First-principles data

- Pd2AgSi4 in R-3m, rhombohedral: r2SCAN magnetic moment per atom 0.00 Bohr magnetons per atom
- Na2Mg3F8 in C2/m: r²SCAN+rVV10 magnetic moment per atom 0.00 Bohr magnetons per atom
- PaMoO5 in C2/c, monoclinic: HSE06 magnetic moment per atom 0.00 Bohr magnetons per atom
- K4MnO4 in P-1, triclinic: r2SCAN (remark: the magnetic order is undecided) magnetic moment per atom 0.00 Bohr magnetons per atom